Ba3EuI8 (I4/mmm) by r2SCAN+rVV10 → mean Bader charge on barium atoms 1.53 e, mean Bader charge on europium atoms 1.53 e, mean Bader charge on iodine atoms -0.76 e
ordered MnAs0.5P0.5 (Pmmn) by r2SCAN → (ρλ)_max (worst transport axis) 36.9 ×10⁻¹⁶ Ω m²
C14H18Cl2HgN2 (P-4b2) by r2SCAN+rVV10 → size of the Cl NMR quadrupolar coupling C_Q 11.6 MHz, highest nuclear quadrupole resonance frequency of chlorine 5.82 MHz
Sc3Ir (Immm) by r2SCAN → (ρλ)_max (worst transport axis) 15.7 ×10⁻¹⁶ Ω m²
NaLi3Th2Se6 (C2/m) by r2SCAN → thorium 6d occupation number per atom 2.3, thorium 5f occupation number per atom 0.6, band center ε_5f − E_VBM of occupied Th states -1.29 eV, selenium 4p occupation number per atom 4.8, band center ε_4p − E_VBM of occupied Se states -1.73 eV
Li2NpCl6 (P4_2/mnm) by r2SCAN shifted to the HSE06 gap → n(E ⊥ c) at 589 nm 1.79, refractive index n in the crystallographic c direction at λ = 589 nm 1.83
SrFeP (P4/nmm) by r2SCAN+rVV10 → bulk modulus B_0 39 GPa
EuNiSi2 (Cmcm) by r2SCAN → average volume per atom 17 Å^3/atom